crystal  symmetry  method  result
Cu2ZnSiSe2Te2  C2  r2SCAN meta-GGA  volume 23.7 Å³/atom
ordered Ba₁.₅Ca₀.₅BeN₂  Amm2, no. 38  LAK  formation energy -0.82 eV/atom
AlLiO₄Si  I4̄, no. 82  GGA-PBEsol  lowest optical phonon at the zone centre (negative if imaginary) 229.6 cm⁻¹; mean electronic relative permittivity 2.609; mean lattice thermal conductivity at 300 K 11.90 W/(m K); lattice thermal conductivity across the c axis at 300 K 11.16 W/(m K); lattice thermal conductivity along the c axis at 300 K 13.36 W/(m K); mean lattice thermal conductivity at 300 K with a single isotope of each element 12.01 W/(m K)
V3Zn6Al2Ga  C2/m  DFT-LDA  volume 13.1 Å³/atom